r2SCAN+rVV10 run on 4L-WS2 in the AbA-BcB-AbA-BcB configuration, stacking written from the bottom layer up, anion sites capitalized finished: van der Waals gap between the facing atomic planes of layers 1 and 2 from the bottom = 3.129 Å, van der Waals gap between the facing atomic planes of layers 2 and 3 from the bottom = 3.122 Å, van der Waals gap between the facing atomic planes of layers 3 and 4 from the bottom = 3.131 Å
r2SCAN+rVV10 run on 3-layer WSe2 slab in the AbA-CaC-AcA stacking configuration, stacking written from the bottom layer up, anion sites capitalized finished: van der Waals gap between the facing atomic planes of layers 1 and 2 from the bottom = 3.280 Å, van der Waals gap between the facing atomic planes of layers 2 and 3 from the bottom = 3.265 Å